Compound & System & Method & Remark & Result \\
\hline
biaxially strained H-passivated Si(001)-2×1 (ε = −3.0%) & neutral In atom on Si's site, 2.22 nm² cell & rev-vdW-DF2//r²SCAN+rVV10 & r2SCAN+rVV10 missed its lab check & segregation energy from the ninth atomic layer to the top atomic layer (negative if favourable) -0.58 eV; segregation energy L9 → L2, negative if segregation is favoured -0.25 eV; E$_{seg}$ (9th → 3rd atomic layer, between the dimer rows), negative when favorable -0.37 eV; E$_{seg}$ (9th → 3rd atomic layer, beneath a dimer row), negative when favorable 0.02 eV; ΔE$_{seg}$, 9th-to-4th-layer inter-row site, negative = favorable -0.25 eV; segregation energy from the ninth atomic layer to the fourth atomic layer (under a dimer row), negative if favorable 0.22 eV \\
clean diamond(001)-2×1 & neutral Sn atom on C's site, 1.01 nm² cell & RPBE//r²SCAN+rVV10 & r2SCAN+rVV10 missed its lab check; a structure isn't fully relaxed; includes a rearrangement of the surface; its electronic state is in doubt & segregation energy from the ninth to the top atomic layer, negative if favourable -12.91 eV \\